{"compound": "FeB-type HfSi", "space_group": "Pnma", "system": "(100) surface, 6.8 Å thick", "method": "MACE-MPA-0 (machine-learned potential)", "surface formation energy [J/m^2]": 2.3}
{"compound": "GeC2Si3N8", "space_group": "Pm", "method": "r2SCAN meta-GGA", "electron band mass [m₀]": 0.48}
{"compound": "CoPtNi", "space_group": "Imm2", "system": "(100) surface, 4.0 Å film", "method": "DFT (PBE)", "E_vac − EF [eV]": 4.7}
{"compound": "CsAuSe", "space_group": "Cmcm", "system": "neutral Au vacancy, 24-atom cell", "method": "DFT (PBEsol)", "average outward breathing displacement of the defect's nearest neighbours [Å]": 0.117, "maximum atomic displacement in the host lattice [Å]": 0.354}
{"compound": "HfTiN2", "space_group": "P-6m2", "system": "(11-20) surface, 6.0 Å thick", "method": "DFT-LDA", "E_vac − EF [eV]": 4.0}
{"compound": "PbSn2O3", "space_group": "P21/m", "method": "r2SCAN meta-GGA", "density of states within about 0.4 eV of the Fermi energy [states/eV per atom]": 0.021}
{"compound": "Ruddlesden–Popper Sr3Ti2O7", "space_group": "I4/mmm", "system": "substitutional La impurity at the Sr site (La_{Sr}) (12-fold site), 1 out of 6", "method": "DFT-LDA", "remark": "doubtful: it includes the strain energy of another functional's geometry", "ΔE_sub [eV]": -0.7}
{"compound": "LaTaO4", "space_group": "I-4m2", "system": "(100) surface, 6.0 Å film", "method": "r2SCAN meta-GGA", "theoretical energy gap [eV]": 2.3}
{"compound": "ScCuSi", "space_group": "P-62m", "system": "(10-10) surface, 21.9 Å thick", "method": "r2SCAN meta-GGA", "density of states within about 0.2 eV of the Fermi energy [states/eV per atom]": 0.224}
{"compound": "RuCuAl4", "space_group": "P4/mmm", "system": "neutral Cu vacancy (V_{Cu}), 24-atom supercell, elemental reference states", "method": "AM05", "remark": "doubtful: it includes the strain energy of another functional's geometry", "energy of formation [eV]": 1.2}
{"compound": "Ti6CN5", "space_group": "P2/m", "system": "substitutional Cr impurity at the Ti site (Cr_{Ti}) (site 2 of 4), 1 out of 12", "method": "DFT (PBEsol)", "density of states within about 0.4 eV of the Fermi energy [states/eV per atom]": 0.412, "electron spin polarization in an energy window around EF [%]": 0.94, "cell spin magnetic moment [μ_B]": 1.46, "largest on-site spin moment [μ_B]": 1.970}
{"compound": "TaNbC2", "space_group": "C2/m", "method": "PET-OMAD-S (machine-learned potential)", "Hill-averaged shear modulus GH [GPa]": 145.3, "Hill-averaged Young's modulus [GPa]": 373.9, "Poisson's ratio (Voigt–Reuss–Hill average)": 0.286}